RbCeCl4 (space group Pnma) / r²SCAN+U / mean Bader charge (Rb) 0.87 e / mean Bader charge (Ce) 2.14 e / mean Bader charge (Cl) -0.75 e